Relaxed structures from a DFT study of interstitial O near the interface of amorphous HfO2 on amorphous In2O3

They can include metastable forms and reference structures, such as a clean host or a free molecule. Learned potentials proposed many of the starting structures, and made any amorphous part.

A periodic cell (Hf80In104O317, charge +2), relaxed in HSE06:
501
Lattice="11 11 0 -11 11 0 0 0 26.2338" pbc="T T T"
O -0.094 20.49 0.018
O 1.24 12.837 0.071
O -1.542 6.99 0.242
Hf -3.263 8.095 0.22
Hf 7.774 8.144 0.202
O -5.156 9.491 0.245
O 5.864 9.474 0.243
Hf -5.395 5.439 0.309
O -1.44 18.207 0.295
O 0.017 15.739 0.419
Hf -5.431 16.506 0.363
In 1.927 5.641 0.5
O -9.879 11.798 0.536
In 1.901 16.752 0.513
O 3.957 17.478 0.47
In 9.732 11.127 0.612
In -1.268 11.174 0.629
O 1.063 11.518 0.606
O 3.932 6.532 0.706
O 7.665 11.905 0.742
O -0.194 4.572 0.842
O -3.283 11.89 0.75
O 2.589 3.672 0.987
O 1.929 9.029 1.059
O -8.138 9.705 1.1
O 2.777 14.825 1.134
In 0.719 2.719 1.293
In -6.654 8.294 1.361
In -5.265 11.356 1.385
In 5.697 11.37 1.394
O -4.521 7.184 1.573
O -2.297 9.38 1.616
O -7.195 12.328 1.591
O 3.751 12.299 1.634
In 0.702 14.194 1.606
O 6.59 7.184 1.693
In 4.717 8.272 1.694
O 8.687 9.384 1.662
O -1.125 1.837 1.849
O 3.023 9.497 1.84
In -0.065 8.45 1.913
O -1.056 12.927 1.908
In -0.199 19.296 1.9
In -3.034 13.891 2.048
In 7.93 13.876 2.019
O -5.388 15.645 2.146
O 5.571 15.637 2.126
O 1.607 18.243 2.057
O 1.19 6.475 2.359
In -8.835 11.142 2.443
In 2.178 11.27 2.649
O -4.865 13.031 2.625
O 6.121 13.004 2.687
In -6.753 14.083 2.695
In 4.166 14.166 2.708
In -0.834 5.486 2.8
O -2.836 4.799 3.019
O -2.696 15.784 2.962
O 0.956 15.824 3.014
O 0.331 21.104 3.033
O 5.615 9.98 3.077
O 1.433 1.991 3.22
O -5.299 10.228 3.246
O 0.337 10.175 3.191
In -3.395 9.307 3.337
O 1.341 13.04 3.342
In -4.706 6.149 3.417
O -6.65 7.538 3.379
In 7.582 9.261 3.371
O -1.07 7.457 3.489
In -4.401 16.962 3.504
O 4.415 7.451 3.646
In -0.881 16.392 3.718
In 2.372 17.492 3.804
O -0.895 18.493 3.773
In -0.646 1.621 3.891
O -0.288 3.806 3.916
O 3.403 4.542 4.03
In 2.533 6.549 3.95
In -0.74 12.481 3.972
O -2.752 13.117 4.106
O 8.363 13.204 4.099
O 3.458 15.654 4.21
O -3.765 7.678 4.431
O 7.308 7.632 4.512
O -8.25 10.604 4.5
O 2.765 10.643 4.621
In -4.626 12.027 4.577
In 6.382 12.126 4.595
O 4.29 13.197 4.625
In 1.615 3.669 4.665
O -6.618 13.125 4.656
In -6.691 9.114 4.829
O 7.945 10.633 4.838
O -0.57 14.45 4.814
In 1.573 14.683 4.751
O -3.02 10.564 4.915
In 4.358 9.159 4.982
In 0.859 20.623 5.005
In -2.883 3.953 5.157
In 0.915 9.73 5.227
O -4.666 5.223 5.342
O 2.31 19.076 5.263
O 2.342 8.129 5.383
O -4.558 16.073 5.436
In -1.963 7.448 5.507
O -0.241 0.578 5.607
O 1.39 5.616 5.585
In -2.649 14.593 5.629
O 1.25 16.651 5.643
O -1.681 5.457 5.74
O -0.309 11.502 5.728
In -1.96 18.552 5.718
In -6.165 14.793 5.836
In 4.772 14.875 5.822
O -1.751 16.517 5.753
O 5.21 10.956 6.016
In -7.759 11.935 6.124
O 6.691 13.633 6.126
O -5.853 10.824 6.154
In 3.273 12.002 6.166
O -4.301 13.454 6.24
O 1.818 2.564 6.358
O -0.613 8.853 6.396
O -0.589 19.985 6.42
O 1.822 13.597 6.494
O -6.302 8.062 6.624
In 9.069 10.663 6.57
In -2.006 10.46 6.688
O 4.782 8.15 6.781
In 2.633 17.769 7.001
In -0.184 5.005 7.066
In 2.673 6.79 7.075
O -3.274 7.854 7.132
In -0.203 15.951 7.111
O 4.229 5.332 7.161
In 6.069 6.435 7.158
In -4.939 6.465 7.163
O 7.676 7.915 7.268
O 4.231 16.346 7.252
O 4.263 13.472 7.446
O -1.136 3.125 7.456
O 1.903 10.908 7.527
O -6.782 13.441 7.455
O -1.331 14.109 7.451
In 0.395 1.607 7.56
O -9.055 10.972 7.597
In 0.335 12.563 7.559
In 6.062 12.441 7.724
In -5.287 9.429 7.913
O 7.496 10.886 7.941
In -4.99 12.418 7.869
O -3.586 10.79 8.08
O 1.638 5.049 8.166
In 5.948 9.345 8.181
O 1.641 16.052 8.179
O -0.82 6.505 8.374
O -0.853 11.044 8.392
O 10.193 11.083 8.354
O -0.834 17.496 8.357
In 2.993 3.624 8.615
O -3.677 5.172 8.601
O 1.728 7.716 8.624
In 0.352 9.226 8.64
In 2.969 14.597 8.597
O -3.62 16.114 8.584
O 1.728 18.73 8.573
In 0.392 20.27 8.591
O 4.722 11.026 8.825
O -6.294 11.028 8.993
In -2.674 7.169 9.065
O -4.988 7.72 9.074
In -2.66 18.113 9.133
O 5.991 7.458 9.155
In -2.25 3.49 9.29
O 1.543 2.193 9.383
O 1.556 13.119 9.377
In -2.256 14.478 9.367
In 2.7 11.29 9.528
O 6.688 13.374 9.503
In -8.327 11.365 9.616
O -4.39 13.409 9.602
O -1.442 8.873 9.735
O -1.389 19.861 9.713
In 0.755 6.043 9.769
In 0.777 17.068 9.77
In 8.699 10.796 9.942
O -0.459 15.31 9.917
O -0.551 4.382 10.034
In -2.374 10.805 10.032
In 6.067 15.458 10.136
O 4.113 4.273 10.163
O 4.085 15.127 10.213
In -4.898 15.54 10.158
O 6.681 9.89 10.345
O 1.417 9.948 10.4
O -9.606 9.982 10.43
O -1.649 1.787 10.606
O -1.679 12.788 10.61
In 5.691 11.729 10.682
O -4.372 10.043 10.835
In -5.421 11.888 10.851
In 0.343 2.882 11.099
In -5.306 7.982 11.139
In 0.435 13.909 11.123
O -3.062 7.286 11.166
O -7.407 7.425 11.248
In 5.723 7.926 11.187
O 3.74 11.953 11.243
O -3.039 18.282 11.207
O -3.175 4.21 11.296
O 3.607 7.417 11.285
O -7.392 12.184 11.331
O -3.118 15.26 11.294
O 1.694 4.742 11.535
O 0.477 7.162 11.469
O 1.684 15.815 11.526
O 0.478 18.188 11.468
O -5.25 5.879 11.687
O 5.784 5.861 11.782
In -1.315 8.261 11.836
In 2.014 8.597 11.848
In -1.296 19.274 11.832
In 2.023 19.604 11.851
In 3.691 5.41 11.969
In 3.681 16.411 11.961
O -2.023 10.262 12.106
O 8.972 10.263 12.054
O 6.77 12.043 12.368
In 8.253 13.536 12.406
In -2.683 13.574 12.41
O -4.27 12.23 12.486
O 0.953 1.593 12.718
In -3.325 5.834 12.705
O 1.184 12.789 12.768
O -0.752 14.697 12.838
In -3.267 16.824 12.762
O -0.767 3.673 12.88
In 0.23 5.494 12.938
In 3.252 13.059 12.901
In 0.262 16.538 13.008
O 5.825 8.758 13.127
In -3.924 10.276 13.147
In -7.968 13.254 13.052
O -6.556 14.709 13.126
O 4.404 14.698 13.125
O -5.201 8.66 13.158
O 0.173 9.005 13.321
In 10.481 11.021 13.284
O 0.181 20.095 13.301
O -1.498 6.755 13.399
In 7.233 10.249 13.355
O -1.472 17.792 13.418
O -7.904 9.105 13.543
O 3.102 9.075 13.539
In -0.849 10.755 13.745
O -1.702 12.606 14.009
O 9.249 12.557 13.998
O 7.138 14.387 14.131
O 1.618 3.907 14.223
O 3.998 6.095 14.166
O -3.771 14.487 14.158
O 4.001 17.102 14.181
O 1.46 15.157 14.323
Hf 0.189 13.668 14.532
Hf 0.113 2.663 14.603
O -4.228 5.936 14.569
O -7.348 12.031 14.594
O 3.704 11.963 14.584
O -4.244 17.012 14.575
Hf -6.503 8.13 14.718
Hf 4.507 8.105 14.706
O -2.232 9.316 14.663
O 8.724 9.308 14.718
O 0.828 17.593 14.749
O 0.784 6.384 14.754
In 2.233 10.431 14.793
In -8.756 10.468 14.821
Hf -5.569 15.326 14.793
Hf 5.379 15.312 14.802
O 0.499 0.581 15.114
Hf -0.536 7.939 15.144
O -4.096 11.343 15.121
O 0.522 11.548 15.12
Hf -0.541 19.078 15.141
O 6.893 11.371 15.175
Hf 2.462 5.492 15.522
Hf 2.426 16.56 15.541
Hf -3.033 13.226 15.609
Hf 7.929 13.221 15.617
O -1.345 3.63 15.653
O 1.187 8.83 15.71
O -1.297 14.611 15.655
O -4.798 8.403 15.785
O 6.159 8.415 15.805
O 1.191 19.929 15.756
O 3.615 3.86 15.936
O 3.572 14.883 15.931
O -7.116 9.793 16.05
O 3.832 9.754 16.081
Hf -6.067 11.648 16.181
Hf 4.914 11.617 16.216
O -5.077 13.617 16.245
O -1.777 6.504 16.28
O 3.335 7.202 16.308
O 5.887 13.609 16.272
O -1.762 17.543 16.278
O 3.337 18.254 16.336
Hf -3.86 6.809 16.424
Hf -3.84 17.845 16.437
Hf -2.946 10.055 16.485
Hf 8.091 10.097 16.528
O 0.884 2.472 16.612
O -1.843 11.793 16.554
O 9.142 11.85 16.6
O 0.932 13.445 16.568
O -5.313 5.356 16.695
O -5.281 16.362 16.69
O -0.99 9.291 16.87
O -0.96 20.391 16.937
Hf -1.619 4.719 17.306
Hf -1.59 15.737 17.269
Hf 0.089 0.789 17.408
O 1.776 5.068 17.38
Hf 2.268 8.546 17.366
Hf 0.108 11.805 17.398
O 1.734 16.084 17.387
Hf 2.251 19.56 17.404
O -2.98 3.229 17.482
O -4.755 10.716 17.459
O 6.241 10.706 17.49
O -2.957 14.241 17.466
O -7.337 12.189 17.618
O 3.648 12.169 17.631
Hf 2.564 14.154 17.636
Hf 2.581 3.128 17.651
O -3.203 8.356 17.757
O 7.816 8.382 17.768
O -9.479 10.448 17.908
O 1.499 10.424 17.879
Hf -4.754 14.998 17.995
Hf 6.218 14.983 17.995
O 0.669 7.484 18.127
O 0.654 18.511 18.149
O -3.37 5.604 18.236
O -3.353 16.62 18.245
O 4.385 14.434 18.565
O -6.596 14.461 18.57
O -0.379 4.446 18.791
Hf -1.11 8.593 18.78
O -2.526 10.365 18.798
O 8.468 10.382 18.844
O -0.395 15.45 18.792
Hf -1.097 19.617 18.831
O 1.491 12.688 18.946
O 1.501 1.697 18.955
O -0.921 12.553 19.036
O -0.912 1.548 19.067
Hf -4.443 9.675 19.111
Hf 6.565 9.672 19.14
O 3.165 9.035 19.193
O -7.815 9.07 19.2
Hf 1.221 5.817 19.354
O -5.169 7.846 19.387
O 5.841 7.836 19.411
Hf -8.074 11.18 19.376
Hf 2.913 11.152 19.372
Hf 1.196 16.828 19.374
O 3.164 6.241 19.613
O 2.121 14.898 19.646
O 3.126 17.286 19.566
O 2.13 3.895 19.656
O -1.944 7.156 19.888
O 4.957 10.711 19.929
O -6.028 10.755 19.893
O -1.964 18.192 19.927
Hf 0.233 13.925 20.138
O 6.123 15.441 20.08
O -4.858 15.463 20.088
Hf 0.239 2.926 20.152
Hf -3.868 6.38 20.204
O -0.511 9.861 20.224
Hf -3.856 17.386 20.225
O -0.515 20.892 20.267
Hf -2.061 11.579 20.42
Hf -6.979 7.673 20.497
Hf 4.025 7.671 20.515
Hf 8.95 11.586 20.46
Hf -6.917 14.7 20.532
Hf 4.079 14.652 20.53
O 0.51 7.375 20.644
O -3.785 12.794 20.617
O 7.209 12.775 20.639
O 0.481 18.405 20.661
O -7.329 12.725 20.791
O 3.654 12.683 20.802
O -3.815 10.233 21.04
O 7.182 10.226 21.083
O 0.269 4.864 21.205
O 1.927 10.721 21.203
O -9.077 10.76 21.216
O 0.277 15.89 21.205
O -2.587 5.1 21.269
O -2.58 16.125 21.321
O -1.4 2.455 21.381
O -1.402 13.442 21.351
O -5.539 6.618 21.482
O 5.468 6.63 21.533
Hf -5.382 11.783 21.52
Hf 5.619 11.756 21.552
Hf 0.818 9.066 21.683
Hf 0.84 20.094 21.723
Hf -1.102 6.478 21.808
Hf -3.558 14.48 21.852
Hf 7.43 14.476 21.853
Hf -1.103 17.52 21.859
O 1.079 2.475 22.043
O 3.185 4.705 22.042
O -3.216 7.546 21.984
O 2.784 8.045 22.049
O 1.078 13.428 22.013
O 3.178 15.683 21.994
O -3.206 18.568 22.038
O 2.774 19.067 22.022
O 5.36 13.83 22.156
O -5.627 13.862 22.158
O -1.668 11.076 22.359
O 9.321 11.106 22.413
O -1.005 8.462 22.611
O -6.733 10.94 22.722
O -0.989 19.502 22.651
O 4.255 10.918 22.759
Hf -8.531 12.047 22.829
Hf 2.484 12.041 22.813
Hf -2.971 9.52 22.855
Hf 8.038 9.538 22.9
Hf 1.307 4.4 23.048
Hf 1.312 15.417 23.029
O -4.563 4.763 23.203
O 0.678 6.397 23.18
O 0.666 17.447 23.219
Hf -0.782 1.771 23.334
Hf -0.757 12.732 23.282
O -4.538 15.762 23.259
Hf -4.562 6.795 23.356
Hf 6.451 6.796 23.394
O -4.201 11.288 23.528
O -2.771 13.728 23.507
O 8.211 13.767 23.538
O -4.874 8.825 23.571
O 6.766 11.305 23.555
Hf -6.553 15.363 23.645
Hf 4.425 15.359 23.624
O 6.154 8.821 23.663
O 1.101 8.901 23.779
O 0.826 11.464 23.782
O -10.187 11.594 23.841
O -7.988 13.795 23.847
O 2.98 13.786 23.822
O 1.159 20.039 23.797
O -1.742 6.176 23.875
O -1.746 17.263 23.943
O 4.529 17.406 23.923
O 4.536 6.405 24.013
Hf 2.593 7.253 23.98
O -0.245 14.605 24.01
Hf 2.63 18.305 23.969
O -0.19 3.617 24.201
Hf -5.959 10.297 24.522
O 2.488 16.209 24.519
O 2.492 5.184 24.564
Hf 5.001 10.287 24.579
Hf -0.579 7.777 24.653
Hf -0.498 18.862 24.685
O -2.468 8.891 24.752
O 8.615 9.024 24.813
O -7.461 8.903 24.878
O 3.443 8.882 24.93
O -7.843 11.407 24.857
O 3.116 11.367 24.924
O -1.635 12.046 25.012
O 9.319 12.097 25.05
Hf -3.548 12.738 25.093
Hf 7.386 12.751 25.097
In -1.548 15.702 25.323
In -1.599 4.767 25.424
O -4.13 6.546 25.381
Hf 1.703 9.998 25.376
O -4.125 17.578 25.449
Hf -9.194 10.058 25.549
O 4.945 14.848 25.518
O 1.19 7.207 25.601
O -5.505 12.141 25.573
O 5.434 12.118 25.599
O -6.073 14.909 25.585
O 1.33 18.429 25.598
In -7.451 13.213 25.879
In 3.396 13.267 25.923
O -0.234 9.416 26.147
O -3.185 3.625 26.216
O -3.097 14.561 26.182

A periodic cell (Hf80In104O317, charge +1, net moment 1 μB), relaxed in HSE06:
501
Lattice="11 11 0 -11 11 0 0 0 26.2338" pbc="T T T"
O -0.137 20.483 0
O -0.151 9.55 0.062
Hf -3.441 8.145 0.198
Hf 7.731 8.13 0.213
O 5.877 9.458 0.206
O -1.554 7.242 0.342
O -5.271 9.415 0.309
O -1.465 18.162 0.288
Hf -5.359 5.432 0.382
In 1.872 5.549 0.415
O 0.023 15.562 0.395
Hf -5.438 16.509 0.351
O -0.029 4.552 0.492
O -9.977 11.834 0.541
In 1.843 16.659 0.489
O 3.934 17.382 0.51
O 3.898 6.496 0.579
In 9.772 11.176 0.637
In -1.09 11.373 0.568
O 1.104 11.848 0.583
O -3.229 11.862 0.712
O 7.704 11.867 0.73
O 2.682 3.626 0.974
O 2.736 14.673 0.989
O -8.307 9.732 1.064
O 2.892 9.687 1.132
In 0.731 2.809 1.319
In -6.948 8.248 1.358
In -5.237 11.314 1.398
In 5.715 11.315 1.373
In 0.798 13.957 1.474
O -4.446 7.015 1.629
O 6.487 7.176 1.641
In 4.474 8.322 1.558
O -7.206 12.266 1.606
O 3.799 12.287 1.603
O 8.653 9.341 1.679
O -2.62 9.35 1.721
O -1.126 1.917 1.898
In -0.699 8.499 1.909
O -1.067 13.041 1.886
In -0.221 19.281 1.873
In -3.045 13.862 2.036
O 1.617 18.227 2.002
O 1.996 7.199 2.115
In 7.919 13.835 2.061
O 5.642 15.489 2.149
O -5.448 15.615 2.126
In -8.896 11.162 2.445
In 2.126 11.152 2.448
O 1.332 8.231 2.52
O -4.859 13.003 2.606
O 6.134 12.901 2.693
In -6.753 14.018 2.72
In 4.198 14.033 2.729
O -2.648 4.716 2.938
O 1.014 15.763 2.922
O 1.155 5.018 2.975
O 5.512 9.936 3.046
O -2.745 15.724 2.987
O 0.227 21.138 3.033
O 0.039 10.351 3.114
O 1.354 2 3.223
O -6.815 7.593 3.349
In 7.456 9.197 3.329
O -5.425 10.242 3.276
O 1.416 12.959 3.291
In -4.374 5.833 3.44
In -3.687 9.147 3.433
O 4.38 7.403 3.543
In -4.489 16.921 3.475
In -0.798 5.341 3.589
In -0.862 16.296 3.603
O -0.971 7.461 3.727
O -0.832 18.405 3.738
In 2.341 17.43 3.778
In -0.716 1.471 3.921
In -0.699 12.369 3.902
In 2.593 6.31 4.018
O -2.736 12.972 4.092
O 3.557 4.397 4.229
O 8.266 13.079 4.151
O 3.502 15.492 4.174
O 7.309 7.544 4.437
O -3.824 7.482 4.511
O 2.64 10.531 4.495
O -8.368 10.58 4.5
In -4.637 11.948 4.573
In 6.364 12.015 4.637
O -0.517 3.453 4.681
In 1.586 3.591 4.653
O -6.587 12.97 4.669
O 4.377 13 4.678
O -0.564 14.374 4.729
In 1.57 14.599 4.676
In 4.207 9.03 4.901
In -6.837 9.057 4.858
O 7.821 10.475 4.909
In 0.774 9.546 4.989
O -3.141 10.396 4.982
In 0.765 20.57 5.003
O 2.26 8.01 5.328
O 2.213 19.035 5.272
O -4.534 4.96 5.424
O -4.563 16.001 5.428
In -2.644 14.523 5.538
In -2.65 3.592 5.604
In -2.029 7.493 5.649
O 1.307 16.565 5.59
In -1.984 18.465 5.645
O -0.333 0.461 5.66
O -1.672 5.483 5.667
O 1.396 5.521 5.688
O -0.296 11.462 5.725
O -1.729 16.441 5.662
In 4.8 14.727 5.825
In -6.147 14.684 5.861
O 5.068 10.662 6.118
In -7.785 11.858 6.132
In 3.196 11.859 6.136
O -5.936 10.654 6.169
O -4.278 13.371 6.239
O 6.72 13.384 6.282
O 1.82 2.494 6.397
O -0.628 8.868 6.434
O 1.831 13.521 6.425
O -0.663 19.903 6.43
O -6.376 7.898 6.616
In 8.964 10.538 6.638
O 4.635 7.912 6.693
In -1.987 10.527 6.666
In -0.216 15.933 7.035
In 2.633 17.721 6.984
In -0.173 4.96 7.076
In -4.969 6.331 7.148
In 2.675 6.73 7.104
In 6.053 6.327 7.162
O -3.391 7.832 7.184
O 7.616 7.828 7.164
O 4.197 16.207 7.219
O 4.229 5.191 7.26
O -1.324 3.13 7.41
O -1.339 14.106 7.438
In 0.347 1.55 7.53
In 0.34 12.56 7.533
O -6.782 13.328 7.472
O 4.211 13.346 7.46
O -9.118 10.879 7.592
O 1.908 10.897 7.634
In -5.272 9.311 7.859
In 5.717 9.341 7.903
In -4.985 12.337 7.872
In 5.997 12.38 7.914
O 7.389 10.752 8.05
O -3.581 10.739 8.057
O 1.627 5.021 8.222
O 1.585 16.005 8.153
O -0.916 17.449 8.298
O -0.892 6.433 8.36
O -0.858 11.075 8.404
O 10.109 11.087 8.362
O 1.665 18.679 8.531
In 2.995 3.583 8.586
O -3.694 5.126 8.597
O 1.688 7.693 8.619
In 0.4 9.279 8.613
In 2.977 14.599 8.562
O -3.711 16.132 8.627
In 0.375 20.274 8.575
O -6.269 10.918 8.972
O 4.703 10.963 9
In -2.71 7.158 9.089
O -5.047 7.635 9.094
O 5.984 7.664 9.115
In -2.717 18.165 9.086
In -2.27 3.49 9.35
O 1.542 2.128 9.36
O 1.508 13.164 9.363
In -2.294 14.483 9.35
In -8.307 11.304 9.566
In 2.665 11.355 9.619
O -4.363 13.352 9.591
O 6.611 13.379 9.625
O -1.411 8.846 9.698
In 0.701 17.065 9.703
O -1.43 19.865 9.694
In 0.719 6.045 9.781
O -0.495 4.298 9.952
In -2.354 10.774 9.993
In 8.633 10.797 10.012
O -0.552 15.364 9.987
O 4.063 4.145 10.224
O 4.07 15.214 10.162
In -4.956 15.453 10.191
In 6.059 15.479 10.176
O -9.6 9.938 10.389
O 1.384 9.978 10.457
O -1.693 1.792 10.6
O -1.673 12.793 10.627
O -4.278 9.959 10.795
O 6.657 10.023 10.826
In -5.349 11.745 10.821
In 5.576 11.835 10.868
In 0.412 2.883 11.116
In 0.358 13.894 11.086
O -3.056 7.29 11.171
In -5.309 7.986 11.154
In 5.681 7.98 11.158
O -3.063 18.288 11.178
O -3.149 4.253 11.296
O -7.42 7.426 11.261
O 3.581 7.426 11.26
O -7.314 12.026 11.278
O 3.61 12.156 11.335
O -3.173 15.234 11.316
O 0.458 18.149 11.433
O 1.665 4.793 11.543
O 0.465 7.176 11.477
O 1.678 15.74 11.53
O -5.246 5.892 11.718
O 5.739 5.883 11.724
In -1.306 8.265 11.824
In -1.31 19.267 11.812
In 1.992 19.593 11.844
In 2.008 8.593 11.872
In 3.671 16.416 11.944
In 3.656 5.42 11.973
O -1.958 10.275 12.069
O 9.001 10.268 12.085
In -2.725 13.562 12.429
In 8.304 13.572 12.412
O -4.256 12.146 12.486
O 6.73 12.206 12.494
In -3.308 5.855 12.723
O 0.97 12.605 12.713
In -3.333 16.851 12.736
O 1.136 1.756 12.769
O -0.768 3.684 12.845
In -7.812 13.122 12.945
O -0.76 14.68 12.869
In 0.229 16.503 12.927
In 0.236 5.523 13.005
In 3.046 13.249 13.049
O -6.589 14.711 13.131
O 4.45 14.713 13.105
O -5.183 8.693 13.168
O 5.808 8.671 13.162
In -3.79 10.236 13.244
In 7.114 10.265 13.167
O 0.194 9.08 13.31
In -0.477 11.028 13.278
O 0.179 20.001 13.302
O -1.493 6.787 13.4
O -1.501 17.768 13.398
O -7.904 9.082 13.525
O 3.11 9.093 13.553
In 10.182 10.767 13.717
O -1.725 12.565 14.004
O 9.286 12.595 14.012
O 3.979 6.109 14.177
O -3.826 14.461 14.159
O 7.212 14.459 14.163
O 1.618 14.915 14.219
O 3.991 17.092 14.153
O 1.477 4.128 14.311
Hf 0.171 2.668 14.538
O -4.246 5.997 14.558
O 8.777 9.345 14.648
O -7.316 11.982 14.585
O 3.659 12.027 14.598
Hf 0.121 13.665 14.602
O -4.277 16.992 14.577
O 0.806 6.567 14.748
Hf -6.5 8.099 14.697
Hf 4.515 8.125 14.724
O -2.296 9.275 14.7
O 0.778 17.394 14.745
In -8.769 10.438 14.78
In 2.259 10.454 14.834
Hf -5.618 15.329 14.809
Hf 5.426 15.32 14.787
O 0.52 0.557 15.129
Hf -0.547 8.08 15.131
O 6.904 11.341 15.137
O 0.516 11.571 15.107
Hf -0.547 18.944 15.141
O -4.107 11.36 15.153
Hf 2.418 5.564 15.536
Hf 2.454 16.491 15.512
Hf -3.075 13.21 15.601
Hf 7.963 13.216 15.615
O -1.305 3.613 15.651
O -1.331 14.629 15.652
O 1.172 19.851 15.701
O -4.871 8.395 15.834
O 6.224 8.433 15.787
O 1.201 8.903 15.756
O 3.571 3.894 15.934
O 3.619 14.86 15.925
O -7.181 9.762 16.073
O 3.895 9.782 16.059
Hf -6.084 11.622 16.199
Hf 4.942 11.641 16.189
O -1.754 6.541 16.268
O 3.352 7.245 16.342
O -5.119 13.609 16.258
O 5.924 13.609 16.258
O -1.805 17.499 16.263
O 3.312 18.2 16.302
Hf -3.84 6.843 16.422
Hf -3.868 17.821 16.449
Hf 8.053 10.046 16.496
Hf -2.914 10.093 16.489
O 0.928 2.468 16.571
O -1.859 11.846 16.582
O 9.161 11.786 16.564
O 0.895 13.456 16.601
O -5.276 5.358 16.681
O -5.312 16.355 16.708
O -0.948 9.412 16.918
O -1.019 20.24 16.873
Hf -1.588 4.743 17.265
Hf -1.628 15.718 17.291
Hf 0.107 0.829 17.401
O 1.741 5.102 17.393
Hf 2.258 8.549 17.409
Hf 0.092 11.769 17.386
O 1.762 16.056 17.36
Hf 2.264 19.556 17.351
O -2.949 3.241 17.468
O -4.76 10.711 17.471
O 6.252 10.721 17.48
O -2.986 14.224 17.467
Hf 2.565 3.17 17.638
O -7.356 12.174 17.622
O 3.673 12.178 17.625
Hf 2.585 14.125 17.64
O -3.163 8.383 17.746
O 7.772 8.354 17.779
O -9.534 10.43 17.891
O 1.531 10.438 17.898
Hf -4.776 14.982 18.002
Hf 6.252 14.995 17.988
O 0.665 18.484 18.103
O -3.346 5.624 18.234
O 0.652 7.519 18.165
O -3.371 16.601 18.253
O -6.613 14.437 18.569
O 4.413 14.453 18.556
O -0.391 4.464 18.79
Hf -1.104 8.631 18.817
O -2.532 10.382 18.825
O 8.488 10.363 18.803
O -0.385 15.449 18.767
Hf -1.082 19.599 18.814
O 1.492 1.71 18.942
O 1.512 12.689 18.944
O -0.924 1.571 19.039
O -0.901 12.534 19.036
Hf -4.439 9.676 19.118
Hf 6.569 9.67 19.126
O -7.827 9.071 19.162
O 3.183 9.062 19.207
Hf 1.211 16.829 19.335
Hf 1.192 5.847 19.387
O -5.157 7.841 19.36
O 5.816 7.85 19.416
Hf -8.088 11.172 19.363
Hf 2.931 11.167 19.377
O 3.121 6.304 19.602
O 2.14 14.902 19.624
O 3.136 17.298 19.556
O 2.123 3.917 19.652
O -1.951 7.201 19.925
O -6.041 10.722 19.916
O 4.976 10.729 19.919
O -1.977 18.194 19.905
Hf 0.23 2.942 20.135
Hf 0.249 13.927 20.11
O -4.884 15.458 20.088
O 6.156 15.457 20.08
Hf -3.845 6.393 20.204
Hf -3.877 17.395 20.223
O -0.512 20.9 20.243
O -0.519 9.885 20.271
Hf -2.054 11.584 20.429
Hf 8.953 11.579 20.426
Hf -6.981 7.698 20.475
Hf 4.008 7.695 20.537
Hf -6.924 14.666 20.533
Hf 4.102 14.661 20.521
O -3.797 12.784 20.607
O 7.221 12.788 20.622
O 0.464 18.424 20.605
O 0.493 7.42 20.696
O -7.344 12.699 20.796
O 3.672 12.7 20.789
O -3.823 10.221 21.066
O 7.206 10.23 21.052
O 0.268 4.901 21.204
O 1.928 10.738 21.215
O -9.087 10.755 21.203
O 0.283 15.903 21.161
O -2.572 5.136 21.315
O -1.402 13.46 21.319
O -2.581 16.119 21.281
O -1.4 2.456 21.357
O 5.454 6.64 21.519
O -5.526 6.666 21.468
Hf -5.366 11.757 21.54
Hf 5.634 11.771 21.54
Hf 0.826 20.092 21.703
Hf 0.831 9.102 21.77
Hf -3.572 14.485 21.827
Hf 7.439 14.49 21.843
Hf -1.106 17.514 21.822
Hf -1.099 6.532 21.875
O 1.093 2.469 22.001
O 3.192 4.712 22.008
O -3.196 7.572 22.041
O 1.099 13.469 21.977
O 3.196 15.696 21.975
O -3.212 18.553 22.018
O 2.761 19.085 22
O 2.765 8.085 22.079
O 5.378 13.844 22.147
O -5.635 13.844 22.153
O -1.686 11.103 22.376
O 9.337 11.097 22.379
O -1.004 19.494 22.624
O -0.991 8.505 22.689
O -6.745 10.915 22.731
O 4.265 10.938 22.74
Hf -8.513 12.068 22.8
Hf 2.478 12.058 22.812
Hf -2.957 9.543 22.903
Hf 8.045 9.534 22.875
Hf 1.321 4.427 23.012
Hf 1.319 15.436 22.985
O 0.679 17.46 23.149
O -4.568 4.788 23.189
O 0.697 6.44 23.209
Hf -0.755 12.779 23.241
O -4.551 15.78 23.202
Hf -0.768 1.758 23.291
Hf -4.596 6.809 23.347
Hf 6.437 6.806 23.383
O -2.776 2.783 23.53
O -4.231 11.309 23.52
O 6.795 11.309 23.523
O -2.794 13.756 23.487
O 6.143 8.836 23.598
Hf -6.554 15.379 23.625
Hf 4.419 15.39 23.629
O -4.849 8.832 23.676
O -10.166 11.584 23.827
O 0.813 11.573 23.776
O -7.986 13.81 23.822
O 2.999 13.806 23.822
O 1.119 20.027 23.796
O 1.126 9 23.896
O -1.727 17.239 23.917
O 4.492 17.448 23.884
O -1.699 6.242 23.982
O 4.525 6.42 23.981
Hf 2.586 7.306 24.025
O -0.234 14.637 23.981
Hf 2.585 18.313 23.957
O -0.206 3.609 24.052
O 2.487 5.199 24.541
Hf -6 10.298 24.541
Hf 5.022 10.282 24.54
O 2.485 16.215 24.491
Hf -0.534 18.845 24.674
Hf -0.565 7.875 24.755
O -2.439 9.001 24.82
O 8.574 8.978 24.788
O -7.529 8.921 24.898
O 3.502 8.913 24.9
O -7.849 11.446 24.86
O 3.127 11.419 24.878
O -1.621 12.144 24.98
O 9.357 12.097 25.029
Hf 7.428 12.742 25.093
Hf -3.553 12.758 25.09
In -1.581 4.66 25.332
In -1.559 15.693 25.316
O -4.17 6.547 25.377
O -4.123 17.56 25.416
Hf -9.274 10.141 25.489
O -6.023 14.891 25.533
O 4.993 14.871 25.506
Hf 1.814 10.072 25.603
O -5.496 12.097 25.608
O 5.476 12.112 25.581
O 1.262 18.332 25.573
O 1.244 7.317 25.693
In -7.408 13.223 25.883
In 3.551 13.234 25.878
O -3.162 3.58 26.206
O -3.121 14.568 26.172
